Calculated properties

According to DFT (PBEsol), the (110) face of aluminum antimonide (AlSb) (13.1 Å thick film) has a surface energy σ of 0.63 J/m².
According to r2SCAN meta-GGA, the (11-20) face of iron selenide (FeSe) (No. 194) (7.4 Å thick film) has a total magnetic moment per atom of 1.64 Bohr magnetons per atom.
At the AM05 level, Sn2Cd2AsP3 (No. 5) shows a calculated E_LUMO − E_HOMO of 0.176 eV and a calculated largest gap near EF of 0.250 eV.
At the DFT (PBEsol) level, CuMnAl2 (No. 123) shows a total magnetic moment per atom of 0.51 Bohr magnetons per atom.
At the MACE-MPA-0 (machine-learned potential) level, the (110) face of B2 InRh (11.3 Å thick film) shows a surface energy σ of 1.08 J/m².
According to LAK, the neutral Ta vacancy (VTa) in cubic potassium tantalate (40-atom cell, μi = μi(pure element)) (remark: doubtful: it includes the strain energy of another functional's geometry) has a formation enthalpy of 19.81 eV.
At the r2SCAN+D3(BJ) level, an I-on-Se substitution (ISe) in CdI2-type tin diselenide (1-in-18 replacement) (remark: doubtful) shows a substitution energy of 0.02 eV.
According to r2SCAN meta-GGA, a neutral N interstitial in ScAlN2 (P4/mmm) (32-atom cell, from the pure elements) has a formation enthalpy of 1.59 eV.
According to GFN1-xTB (tight binding), a two-dimensional structure of Mo3SeS5 (remark: doubtful: the cell and its end members may not have kept one structure) has a mixing energy relative to isostructural MoSe2 and MoS2 sheets of -5.046 meV/atom.
At the r2SCAN meta-GGA level, a (0001) film of Al (about 12 Å thick) shows a work function Φ of 4.11 eV.
At the DFT (PBE) level, VNb2N3 (No. 187) shows an a of 2.901 angstrom and a c lattice constant of 8.413 angstrom.
At the r2SCAN meta-GGA level, a Ga-on-Cd substitution (GaCd) in a sheet of cadmium bromide (CdBr2) (1-in-12 replacement) shows a M_tot per cell of 1 Bohr magnetons and a largest local spin magnetic moment μ_spin of 0.359 Bohr magnetons.
According to DFT (PBEsol), the (001) face of PdNi2Sb4 (No. 12) (5.3 Å thick film) has a surface energy σ of 0.39 J/m².
At the rev-vdW-DF2 level, a sheet of Sn2S3Se (P21/m) (1 layer) shows an enthalpy of formation of -0.39 eV per atom.
According to DFT (PBE), the neutral As vacancy (VAs) (site 2 of 3) in Al3Ga2P2As3 (No. 8) (supercell size: 30 atoms) has a M_tot per cell of 0.998 Bohr magnetons and a largest local spin magnetic moment μ_spin of 0.196 Bohr magnetons.
According to r2SCAN meta-GGA, the (001) face of PdSr2O3 (No. 71) (12.7 Å thick film) has an E_vac − E_VBM of 2.97 eV.
At the DFT (PBE) level, the (0001) face of Hf3Sb (No. 194) (10.3 Å thick film) shows an average DOS within approximately ±0.2 eV of the Fermi level of 0.759 states/eV per atom.
At the RPBE+U level, a sheet of Cr2I3Br3 (remark: doubtful) shows an EA of 5.04 eV.
At the DFT (PBE) level, the (001) face of ordered ZrGe0.5Si1.5 (No. 12) (14.9 Å thick film) shows an average distance from each atom to its closest neighbor of 2.574 angstrom, a film thickness (nucleus to nucleus) of 13.15 angstrom and a smallest interatomic separation of 2.375 angstrom.
According to DFT (PBE), a W-on-Ti substitution (WTi) in TiTa3C4 (No. 221) (25% W doping) has an a of 4.449 angstrom, an average of the 6 shortest interatomic distances from the doping site of 2.239 angstrom and a change in average atomic volume of 0.143 %.
According to DFT (PBEsol), NbInO3 (No. 160) has a crystal density of 6.353 g/cm³, an average distance from each atom to its closest neighbor of 2.040 angstrom, an a of 5.734 angstrom, a c lattice constant of 7.043 angstrom and a mean Nb–neighbor distance (6 nearest neighbors) of 2.042 angstrom.
According to SCAN, Nb2CN (No. 74) has an average DOS within approximately ±0.4 eV of the Fermi level of 0.349 states/eV per atom.
At the DFT (PBE) level, GaAlZnSe4 (No. 82) shows a hole conductivity effective mass (directional harmonic mean) of 0.365 m_e and a mixing energy relative to ZnAl2Se4 and ZnGa2Se4 in the I-4 structure of 1.372 meV/atom.
At the DFT (PBEsol) level, Ti2Ba2S5O (No. 139) (remark: doubtful: the cell and its end members may not have kept one structure) shows a mixing energy relative to BaTiO3 and BaTiS3 in the Pm-3m structure of 32.91 meV/atom.